| compound | system | method | remark | molecular adsorption energy (negative if bound) [eV] |
|---|---|---|---|---|
| amorphous SiO₂ functionalized with 4.1 Si-CH₃ groups per square nanometer | aniline adsorbed, slab cell with a surface area of 1.45 nm² | r2SCAN+rVV10 | not checked against measurements; one patch of a glass that a learned potential made; the slab may have a lower form | -0.83 |